Compound & Space group & System & Theory & Remark & Result \\
\hline
single O atom inserted into amorphous W36Si14N50 & - & neglecting quantum-mechanical tunneling, mean for the set of cells & RPBE + harmonic transition-state theory on rescaled r2SCAN geometries and vibrations & not checked against measurements; for H in metallic glasses such barriers are mostly above the measured ones; a learned potential made the glass; may be off by several orders of magnitude & log10 of the diffusion coefficient in m²/s at 25 °C -65.0; log10 of the diffusion coefficient in m²/s at 100 °C -53.3; log10 of the diffusion coefficient in m²/s at 400 °C -32.4 \\
single O atom inserted into amorphous Ti35Al15N50 & - & neglecting quantum-mechanical tunneling, mean for the set of cells & PBEsol + harmonic transition-state theory on rescaled r2SCAN geometries and vibrations & not checked against measurements; the glass itself settled at a saddle, which makes this unsure; one hop may have a higher saddle; a most stable site has a host atom moved to another place, and a lower one may have been missed; leaves out a cell with no converged saddle; for H in metallic glasses such barriers are mostly above the measured ones; a learned potential made the glass; may be off by several orders of magnitude & log10 of the diffusion coefficient in m²/s at 25 °C -59.6; log10 of the diffusion coefficient in m²/s at 100 °C -49.0; log10 of the diffusion coefficient in m²/s at 400 °C -30.1 \\
Ti5Si3 & P63/mcm & Cl migration by the interstitial mechanism, in the slowest direction, within the (001) plane & r2SCAN + harmonic transition-state theory & not checked against measurements; one saddle of the network is mostly a move of host atoms, with an assumed prefactor & log10 of the diffusion coefficient in m²/s at 100 °C -94.7; log10 of the diffusion coefficient in m²/s at 400 °C -54.7; log10 of the diffusion coefficient in m²/s at 800 °C -36.2; Arrhenius activation energy Ea of diffusion at 400 °C 6.64 eV; log10 D0 (D0 in m²/s, T = 400 °C) -5.0 \\
IrO2 & P42/mnm & S migration by the interstitial mechanism, at rest S takes a site of O and pushes that atom out, in the fastest direction, along [001] & RPBE + harmonic transition-state theory on rescaled r2SCAN geometries and vibrations & not checked against measurements; most of the impurity would be trapped at vacancies, so a measured diffusivity would be lower & log10 of the diffusion coefficient in m²/s at 100 °C -24.9; log10 of the diffusion coefficient in m²/s at 400 °C -16.6; log10 of the diffusion coefficient in m²/s at 800 °C -12.7; Arrhenius activation energy Ea of diffusion at 400 °C 1.39 eV; log10 D0 (D0 in m²/s, T = 400 °C) -6.2 \\
AuAl2 & Fm-3m & He migration by the interstitial mechanism, on the way He takes a site of Al and pushes that atom out & r2SCAN+rVV10 + harmonic transition-state theory on rescaled r2SCAN geometries and vibrations & not checked against measurements & log10 of the diffusion coefficient in m²/s at 100 °C -37.3; log10 of the diffusion coefficient in m²/s at 400 °C -23.0; log10 of the diffusion coefficient in m²/s at 800 °C -16.4; Arrhenius activation energy Ea of diffusion at 400 °C 2.38 eV; log10 D0 (D0 in m²/s, T = 400 °C) -5.2 \\